Computed values

Within r2SCAN+rVV10, monoclinic (P21/c) Hf0.5Zr0.5O2 where Gd and Ti occupy 12.5% and 6.25% of the cation sites and compensating vacancies occupy 3.12% of the O sites (stress-free, one quasi-random Hf13Zr13Gd4Ti2O62 cell) is found to have an ECN of Gd of 6.4, an average bond distance of Gd to its bonded neighbors of 2.285 angstrom, an ECN of Hf of 6.5, an average bond distance of Hf to its bonded neighbors of 2.120 angstrom, an ECN of Zr of 6.6 and an average bond distance of Zr to its bonded neighbors of 2.142 angstrom.

tetragonal P42/nmc ZrO2 co-doped with Gd on 3.12% of cation sites and F on 1.56% of anion sites (stress-free, one quasi-random Zr31GdO63F cell) was studied in r2SCAN+rVV10, where its ECN of Gd equals 7.6, its average bond distance of Gd to its bonded neighbors equals 2.308 angstrom, its ECN of Zr equals 6.6, its average bond distance of Zr to its bonded neighbors equals 2.155 angstrom, its ECN of O equals 3.3 and its average bond distance of O to its bonded neighbors equals 2.157 angstrom.

Within r2SCAN+rVV10, tetragonal (P42/nmc) HfO2 with Gd on 6.25% of the cation sites and compensating vacancies on 1.56% of the O sites (clamped to the polar phase's (111) plane at +2% biaxial strain, in its own lowest orientation, one quasi-random Hf30Gd2O63 cell) (remark: the tetragonal cell is distorted, and is tetragonal only on average) is found to have an ECN of Gd of 7.6, an average bond distance of Gd to its bonded neighbors of 2.353 angstrom, an ECN of Hf of 6.5, an average bond distance of Hf to its bonded neighbors of 2.133 angstrom, an ECN of O of 3.4 and an average bond distance of O to its bonded neighbors of 2.144 angstrom.

Within r2SCAN+rVV10, polar orthorhombic ZrO2 (space group 29) with cation-site Gd at 6.25% and compensating O vacancies on 1.56% of the O sublattice (clamped to the polar phase's (001) plane at 0% biaxial strain, in its own lowest orientation, one quasi-random Zr30Gd2O63 cell) is found to have an ECN of Gd of 6.9, an average bond distance of Gd to its bonded neighbors of 2.325 angstrom, an ECN of Zr of 6.6, an average bond distance of Zr to its bonded neighbors of 2.143 angstrom, an ECN of O of 3.4 and an average bond distance of O to its bonded neighbors of 2.148 angstrom.

antipolar orthorhombic Hf0.5Zr0.5O2 (Pbca) with 3.12 cat.% Gd, 3.12 cat.% Sc and charge-compensating oxygen vacancies (1.56% of O sites) (stress-free, one quasi-random Hf15Zr15GdScO63 cell) was studied in r2SCAN+rVV10, where its ECN of Gd equals 6.0, its average bond distance of Gd to its bonded neighbors equals 2.284 angstrom, its ECN of Hf equals 6.7, its average bond distance of Hf to its bonded neighbors equals 2.128 angstrom, its ECN of Zr equals 6.8 and its average bond distance of Zr to its bonded neighbors equals 2.148 angstrom.

t-ZrO2:Gd (P42/nmc) with 12.5% Gd on the cation sublattice and 3.12% charge-compensating V_O on the O sublattice (clamped to the polar phase's (111) plane at +2% biaxial strain, in its own lowest orientation, one quasi-random Zr28Gd4O62 cell) was studied in r2SCAN+rVV10 (remark: the tetragonal cell is distorted, and is tetragonal only on average), where its ECN of Gd equals 7.6, its average bond distance of Gd to its bonded neighbors equals 2.376 angstrom, its ECN of Zr equals 6.5, its average bond distance of Zr to its bonded neighbors equals 2.153 angstrom, its ECN of O equals 3.4 and its average bond distance of O to its bonded neighbors equals 2.173 angstrom.

Within r2SCAN+rVV10, monoclinic (P21/c) HfO2 with Gd on 6.25% of the cation sites, Si on 3.12% of the cation sites and compensating vacancies on 1.56% of the O sites (stress-free, one quasi-random Hf29Gd2SiO63 cell) is found to have an ECN of Gd of 6.6, an average bond distance of Gd to its bonded neighbors of 2.274 angstrom, an ECN of Hf of 6.5, an average bond distance of Hf to its bonded neighbors of 2.119 angstrom, an ECN of Si of 4.0 and an average bond distance of Si to its bonded neighbors of 1.677 angstrom.

tetragonal (P42/nmc) ZrO2 with Gd on 12.5% of the cation sites and Ta on 12.5% of the cation sites (stress-free, one quasi-random Zr24Gd4Ta4O64 cell) was studied in r2SCAN+rVV10, where its ECN of Gd equals 7.8, its average bond distance of Gd to its bonded neighbors equals 2.345 angstrom, its ECN of Zr equals 6.7, its average bond distance of Zr to its bonded neighbors equals 2.156 angstrom, its ECN of Ta equals 4.8 and its average bond distance of Ta to its bonded neighbors equals 1.946 angstrom.